First-principles data

[r²SCAN+rVV10] layer-ordered wurtzite ZnO with Mg on 50% of cation sites, all in every second (0001) cation layer, fully relaxed Zn24Mg24O48 supercell (remark: not checked against measurements): longitudinal sound speed along c at open circuit = 7.07 km/s
[rev-vdW-DF2] the reaction cyclo[CH(SiI2)CHCHCHCH]* → cyclo[CH(SiI)CHCHCHCH]* + I* on Si-terminated MnP-type RhSi(011) (axes b < a < c): I-Si distance in the transition state (breaking bond) = 3.87 Å, magnitude of the transition state's imaginary frequency (rigid slab) = 17 cm-1, net Bader charge on the adsorbate in the transition state = -1.00 e, zero-point correction to the forward barrier = -0.01 eV
[HSE06-D3//r²SCAN+rVV10] OH adsorbed on α-cristobalite SiO2(101) with 4.9 F per nm², coverage 0.61 per nm², intact (remark: not checked against measurements): adsorption energy (negative if bound) = -0.17 eV
[binary-encounter-Bethe (BEB) theory on Hartree-Fock orbitals with an ωB97M-V threshold] gaseous Ir(Me-amd)(C2H4), name: (N,N'-dimethylacetamidinato)(ethylene)iridium (remark: not checked against measurements; Hartree-Fock's electronic state may differ from DFT's): electron-impact ionization rate coefficient (Maxwellian electrons, kT = 2 eV) = 1.8e-15 m³/s, electron-impact ionization rate coefficient (Maxwellian electrons, kT = 3 eV) = 9.4e-15 m³/s, electron-impact ionization rate coefficient (Maxwellian electrons, kT = 5 eV) = 4.6e-14 m³/s, electron-impact ionization rate coefficient (Maxwellian electrons, kT = 10 eV) = 2e-13 m³/s